Simulation summary

Calculations on Nb4MoGaAl2 in #140 (spin-orbit: if heavy) with r2SCAN meta-GGA yield an Allen-Dynes logarithmic average frequency ωln (r2SCAN, any SOC correction included) of 15.9 meV, a r2SCAN London penetration depth λL in the clean limit, including any SOC correction of 92 nm, a coherence length ξ of the defect-free superconductor from r2SCAN, with any correction for spin-orbit interaction of 24 nm, a relative spread of the superconducting gap over the Fermi surface (r2SCAN, with any SOC correction) of 54 % and an electron–phonon coupling constant times mean square phonon energy (r2SCAN, including any spin–orbit correction) of 318 meV².
Calculations on NiZnGe in #216 (spin-orbit: if heavy) with r2SCAN meta-GGA yield an Allen-Dynes logarithmic average frequency ωln (r2SCAN, any SOC correction included) of 14.0 meV, a r2SCAN London penetration depth λL in the clean limit, including any SOC correction of 29 nm, a coherence length ξ of the defect-free superconductor from r2SCAN, with any correction for spin-orbit interaction of 1729 nm and an electron–phonon coupling constant times mean square phonon energy (r2SCAN, including any spin–orbit correction) of 133 meV².
Calculations on Zr3TiN4 in #139 (spin-orbit: if heavy) with r2SCAN meta-GGA yield an Allen-Dynes logarithmic average frequency ωln (r2SCAN, any SOC correction included) of 22.0 meV, a defect-free London length λL of 36 nm, a coherence length ξ of the defect-free superconductor from r2SCAN, with any correction for spin-orbit interaction of 30 nm, a relative spread of the superconducting gap over the Fermi surface (r2SCAN, with any SOC correction) of 33 % and an electron–phonon coupling constant times mean square phonon energy (r2SCAN, including any spin–orbit correction) of 1137 meV².
Calculations on CrSi2-type NbGe2 (spin-orbit: if heavy) with r2SCAN meta-GGA yield an Allen-Dynes logarithmic average frequency ωln (r2SCAN, any SOC correction included) of 20.0 meV, a r2SCAN London penetration depth λL in the clean limit, including any SOC correction of 76 nm, a coherence length ξ of the defect-free superconductor from r2SCAN, with any correction for spin-orbit interaction of 39 nm, a relative spread of the superconducting gap over the Fermi surface (r2SCAN, with any SOC correction) of 21 % and an electron–phonon coupling constant times mean square phonon energy (r2SCAN, including any spin–orbit correction) of 346 meV².
With r2SCAN meta-GGA, we obtain for CeCo4B4-type YRh4B4 (spin-orbit: if heavy) an Allen-Dynes logarithmic average frequency ωln (r2SCAN, any SOC correction included) of 18.5 meV, a r2SCAN London penetration depth λL in the clean limit, including any SOC correction of 74 nm, a coherence length ξ of the defect-free superconductor from r2SCAN, with any correction for spin-orbit interaction of 17 nm, a relative spread of the superconducting gap over the Fermi surface (r2SCAN, with any SOC correction) of 37 % and an electron–phonon coupling constant times mean square phonon energy (r2SCAN, including any spin–orbit correction) of 852 meV².
Calculations on MgAl3 in #166 (spin-orbit: if heavy) with r2SCAN meta-GGA yield an Allen-Dynes logarithmic average frequency ωln (r2SCAN, any SOC correction included) of 24.1 meV, a r2SCAN London penetration depth λL in the clean limit, including any SOC correction of 24 nm, a coherence length ξ of the defect-free superconductor from r2SCAN, with any correction for spin-orbit interaction of 1921 nm and an electron–phonon coupling constant times mean square phonon energy (r2SCAN, including any spin–orbit correction) of 316 meV².
With r2SCAN meta-GGA, we obtain for AlB2-type ScB2 in #191 (spin-orbit: if heavy) an Allen-Dynes logarithmic average frequency ωln (r2SCAN, any SOC correction included) of 53.6 meV, a r2SCAN London penetration depth λL in the clean limit, including any SOC correction of 41 nm, a coherence length ξ of the defect-free superconductor from r2SCAN, with any correction for spin-orbit interaction of 6564 nm and an electron–phonon coupling constant times mean square phonon energy (r2SCAN, including any spin–orbit correction) of 1171 meV².
Calculations on TiNbV3Mo in R3m (spin-orbit: if heavy) with r2SCAN meta-GGA yield an Allen-Dynes logarithmic average frequency ωln (r2SCAN, any SOC correction included) of 19.9 meV, a r2SCAN London penetration depth λL in the clean limit, including any SOC correction of 74 nm, a coherence length ξ of the defect-free superconductor from r2SCAN, with any correction for spin-orbit interaction of 29 nm, a relative spread of the superconducting gap over the Fermi surface (r2SCAN, with any SOC correction) of 54 %, an electron–phonon coupling constant times mean square phonon energy (r2SCAN, including any spin–orbit correction) of 378 meV² and a μ₀H_c(0 K) of 118 mT.
With r2SCAN meta-GGA, we obtain for Li2Nb3O6 in P63/mcm (spin-orbit: if heavy) an Allen-Dynes logarithmic average frequency ωln (r2SCAN, any SOC correction included) of 24.0 meV, a r2SCAN London penetration depth λL in the clean limit, including any SOC correction of 110 nm, a coherence length ξ of the defect-free superconductor from r2SCAN, with any correction for spin-orbit interaction of 31 nm, a relative spread of the superconducting gap over the Fermi surface (r2SCAN, with any SOC correction) of 34 % and an electron–phonon coupling constant times mean square phonon energy (r2SCAN, including any spin–orbit correction) of 718 meV².
Calculations on ScB in #166 (spin-orbit: if heavy) with r2SCAN meta-GGA yield an Allen-Dynes logarithmic average frequency ωln (r2SCAN, any SOC correction included) of 37.4 meV and an electron–phonon coupling constant times mean square phonon energy (r2SCAN, including any spin–orbit correction) of 658 meV².
Calculations on Nb2BN in #63 (spin-orbit: if heavy) with r2SCAN meta-GGA yield an Allen-Dynes logarithmic average frequency ωln (r2SCAN, any SOC correction included) of 24.7 meV, a r2SCAN London penetration depth λL in the clean limit, including any SOC correction of 52 nm, a coherence length ξ of the defect-free superconductor from r2SCAN, with any correction for spin-orbit interaction of 149 nm, a relative spread of the superconducting gap over the Fermi surface (r2SCAN, with any SOC correction) of 233 % and an electron–phonon coupling constant times mean square phonon energy (r2SCAN, including any spin–orbit correction) of 726 meV².
With r2SCAN meta-GGA, we obtain for Mo6B5 in Amm2 (spin-orbit: if heavy) an Allen-Dynes logarithmic average frequency ωln (r2SCAN, any SOC correction included) of 28.1 meV, a r2SCAN London penetration depth λL in the clean limit, including any SOC correction of 61 nm, a coherence length ξ of the defect-free superconductor from r2SCAN, with any correction for spin-orbit interaction of 34 nm, a relative spread of the superconducting gap over the Fermi surface (r2SCAN, with any SOC correction) of 37 % and an electron–phonon coupling constant times mean square phonon energy (r2SCAN, including any spin–orbit correction) of 947 meV².
Calculations on Mg4RhCu6P6 in #229 (spin-orbit: if heavy) with r2SCAN meta-GGA yield an Allen-Dynes logarithmic average frequency ωln (r2SCAN, any SOC correction included) of 15.9 meV, a r2SCAN London penetration depth λL in the clean limit, including any SOC correction of 72 nm, a coherence length ξ of the defect-free superconductor from r2SCAN, with any correction for spin-orbit interaction of 650 nm and an electron–phonon coupling constant times mean square phonon energy (r2SCAN, including any spin–orbit correction) of 195 meV².